DFT results

Nb<sub>7</sub>S<sub>12</sub> (C2/m, No. 12) / r2SCAN+D3(BJ) / mean spacing of neighbouring layers: 12.28 angstrom